r²SCAN+rVV10 gives the (11-20) facet of Ta2MoN3 (space group P-6m2, No. 187) (4.4 Å film) a work function of 4.2 eV.